First-principles data

Task: estimate the PBEsol result for the Zn3Ni2Pd(110) surface (P4/mmm, No. 123) (7.8 Å thick film).
Answer: work function 4.62 eV

Q: What does LDA give for a 2D form of nickel selenide (R-3m, No. 166) (3L)?
A: The work function is 4.74 eV.